Simulation summary

compound & space group & theory & m$_h$* (∥ c) [m0] & a-axis hole mass m$_h$,a [m0] & hole mass along the b-axis [m0] \\
\hline
orthorhombic Ba$_2$HgS$_3$ & Pnma, no. 62 & r2SCAN+rVV10 & 1.2 & 1.9 & 3.4 \\